DFT results

rhombohedral CrMnTe2 (space group No. 160), (11-20) surface plane, 8.9 Å film / PBE / density of states within about 0.2 eV of the Fermi level 0.635 states/eV per atom / spin polarisation near the Fermi level 11.40 % / largest spin moment on one atom 4.046 μB
hexagonal CoCu (space group No. 187), (11-20) surface plane, 5.0 Å film / PBE / density of states within about 0.2 eV of the Fermi level 1.076 states/eV per atom / spin polarisation near the Fermi level -68.80 % / largest spin moment on one atom 1.871 μB
tetragonal TiTaRu2 (space group No. 123), (110) surface plane, 8.7 Å film / PBE / density of states within about 0.2 eV of the Fermi level 0.733 states/eV per atom
orthorhombic HfWO4 (space group No. 65), (010) surface plane, 6.9 Å film / PBEsol / density of states within about 0.2 eV of the Fermi level 0.696 states/eV per atom
TiIrSi2, thin film exposing the (100) face, about 8 Å thick (on the ordered crystal's own axes), with Pt for the outermost Ir / PBEsol / density of states within about 0.2 eV of the Fermi level 0.580 states/eV per atom
cubic NbC (space group No. 216), (110) surface plane, 10.2 Å film / SCAN / density of states within about 0.2 eV of the Fermi level 0.377 states/eV per atom
trigonal Ni2In3 (space group No. 164), (0001) surface plane, 21.5 Å film / PBE / density of states within about 0.2 eV of the Fermi level 0.371 states/eV per atom
orthorhombic Pd4Co2Si3 (space group No. 38) / r2SCAN / density of states within about 0.2 eV of the Fermi level 0.405 states/eV per atom / spin polarisation near the Fermi level -41.49 % / largest spin moment on one atom 1.025 μB
Ge3C (space group P63mc) / PBE / density of states within about 0.2 eV of the Fermi level 0.179 states/eV per atom
tetragonal CuO (space group No. 131), (101) surface plane, 7.6 Å film / PBE+D3(BJ) / density of states within about 0.2 eV of the Fermi level 0.672 states/eV per atom
C54 TiSi2 (space group No. 70), (001) surface plane, 6.4 Å film / WC / density of states within about 0.2 eV of the Fermi level 0.920 states/eV per atom
tetragonal In (space group No. 139), (100) surface plane, 6.7 Å film / LDA (remark: doubtful) / density of states within about 0.2 eV of the Fermi level 0.509 states/eV per atom
trigonal VSSe (space group No. 156), 2D sheet, 4 layers / LDA / density of states within about 0.2 eV of the Fermi level 0.796 states/eV per atom
FeSi-type RhSn, (001) surface plane, 7.7 Å film / r2SCAN / density of states within about 0.2 eV of the Fermi level 0.588 states/eV per atom
CoNiGe2Si2 (space group R3m), (11-20) surface, 5.8 Å film / PBE / density of states within about 0.2 eV of the Fermi level 0.659 states/eV per atom
hexagonal YPdAl (space group No. 189), (10-10) surface plane, 18.6 Å film / PBE / density of states within about 0.2 eV of the Fermi level 0.756 states/eV per atom
hcp Cu (space group P63/mmc) / PBE / density of states within about 0.2 eV of the Fermi level 0.332 states/eV per atom / mean Fermi velocity 9.613 10⁵ m/s
trigonal HgSnSe3 (space group No. 156), 2D sheet, 3 layers / LDA / density of states within about 0.2 eV of the Fermi level 0.478 states/eV per atom
rhombohedral PtCoO2 (space group No. 166), (11-20) surface plane, 5.6 Å film / PBE / density of states within about 0.2 eV of the Fermi level 0.605 states/eV per atom
trigonal RhAsI (space group No. 156), 2D sheet, 2 layers / LDA / density of states within about 0.2 eV of the Fermi level 0.608 states/eV per atom
Ru2Ir (space group P-3m1), (0001) surface, 19.7 Å film / PBEsol / density of states within about 0.2 eV of the Fermi level 1.105 states/eV per atom
rock-salt ZrN, (110) surface plane, 8.1 Å film / PBEsol / density of states within about 0.2 eV of the Fermi level 0.517 states/eV per atom
Sn4Ge3 (space group C2/m), (001) surface, 12.1 Å film / PBEsol / density of states within about 0.2 eV of the Fermi level 0.427 states/eV per atom
hexagonal WN (space group No. 187), (11-20) surface plane, 8.6 Å film / revPBE / density of states within about 0.2 eV of the Fermi level 0.526 states/eV per atom